Computed values

HSE06+D3 gives a sheet of NiO2 (space group R-3m) (4 layers) a valence band maximum below the vacuum level of 9.62 eV.
HSE predicts that Ag₂GeS₂Se (100) (space group Cmc2₁) (5.9 Å film) has a valence band maximum below the vacuum level of 6.34 eV.
GGA-PBEsol gives a (112̄0)-oriented slab of RbScS₂ (about 10 Å thick) a valence band maximum below the vacuum level of 4.22 eV.
HISS predicts that LiBeAs (112̄0) (space group P6₃mc) (5.8 Å film) has a valence band maximum below the vacuum level of 5.03 eV.
GGA-PBEsol gives a neutral As-on-S antisite (As_S) in a sheet of SiAsS (36-atom cell) a valence band maximum below the vacuum level of 5.60 eV.
r²SCAN predicts that BaMgH₄ (110) (space group Cmcm) (11.8 Å film) has a valence band maximum below the vacuum level of 3.49 eV.
r²SCAN predicts that the (10-10) surface of CdO (space group P63/m) (4.9 Å film) has a valence band maximum below the vacuum level of 4.47 eV.
GGA-PBEsol gives CuInTe₂ (100) (space group Pmn2₁) (8.8 Å film) a valence band maximum below the vacuum level of 4.66 eV.
HSEsol predicts that BaAgBi (112̄0) (space group P6₃/mmc) (9.8 Å film) has a valence band maximum below the vacuum level of 3.84 eV.
r²SCAN predicts that the (100) surface of AgPS (space group Pnma) (11.8 Å film) has a valence band maximum below the vacuum level of 4.69 eV.
HSE gives Ca₃VN₃ (001) (space group Cmcm) (12.5 Å film) a valence band maximum below the vacuum level of 3.25 eV.
GGA-PBEsol gives the (010) surface of Ge5Si (space group P21/m) (8.0 Å film, hydrogen-capped) a valence band maximum below the vacuum level of 4.43 eV.
mTASK predicts that the (001) surface of Cs2PdH2 (space group Pnnm) (16.3 Å film) has a valence band maximum below the vacuum level of 2.30 eV.
HISS gives CaTiN₂ (100) (space group Pmmn) (3.6 Å film) a valence band maximum below the vacuum level of 4.17 eV.
r²SCAN gives Rb₂NaIrBr₆ (101̄0) (space group P3̄m1) (12.7 Å film) a valence band maximum below the vacuum level of 5.16 eV.
HSE03 gives InAl₂Sb₃ (010) (space group Imm2) (13.3 Å film) a valence band maximum below the vacuum level of 5.02 eV.